Formula	Space group	Case	Method	Remark	Result
Ti4CrAlC2	P-6m2	-	r²SCAN	-	lowest optical-branch frequency at the BZ center (negative for an imaginary mode) 85.36 1/cm
CaTlSCl	No. 160	-	rev-vdW-DF2	-	computed electronic band gap 2.49 eV
Ta10Ga6C	No. 162	point defect Ge_Ga, 1 in 12	r²SCAN	-	D(E) averaged from about 0.4 eV below to about 0.4 eV above EF 0.399 states/eV per atom
(1 0 0) Au2PdSn surface	No. 119	6.1 Å film	HSE06	-	computed electronic band gap 0.00 eV
ScHfRuCo	No. 99	-	r²SCAN	doubtful	net magnetic moment μ 0.10 μB/atom
(0 1 0) AgCu5 surface	No. 38	7.9 Å film	PBEsol	-	surface energy γ 1.62 J m-2
(1 0 1) La4YGa5 surface	No. 123	14.4 Å film	PBEsol	doubtful	D(E) averaged from about 0.2 eV below to about 0.2 eV above EF 0.636 states/eV per atom
BaPb3	R-3m	(0001) surface, 5.7 Å film	r²SCAN	-	work function φ 2.62 eV
Ta2Nb	No. 164	-	PBEsol+DMFT	-	largest long-lived d-shell local moment in the paramagnetic state 0.134 μ_B; largest unscreened (instantaneous) d-shell local moment 1.729 μ_B; quasiparticle mass enhancement 1.038
Mg6RhAg	No. 139	-	r²SCAN	-	D(E) averaged from about 0.4 eV below to about 0.4 eV above EF 0.330 states/eV per atom
CaSc2Zr3N6	P-1	Ti substituting for Zr (site 2 of 2), 1 in 9	r²SCAN	-	ΔE_sub 0.58 eV
VPt3Zn2	No. 123	-	LDA	doubtful: it includes the strain energy of another functional's geometry	heat of formation -0.59 eV atom⁻¹